Computed values

PBEsol on HSE06 geometries run on gallium(III) nitride, Li_i–Li_Ga center, charge 0, spin 1/2, about Cs symmetry, nucleus: Ga with 4 N at 1.94 to 1.95 Å, 4.37 Å from the atom with the most spin, mean of 2 alike (remark: the isotropic part lacks core polarization) finished: Fermi contact term for ⁶⁹Ga = -8.68 MHz, anisotropic part (A∥ − a_iso)/2 of the ⁶⁹Ga hyperfine interaction = 0.74 MHz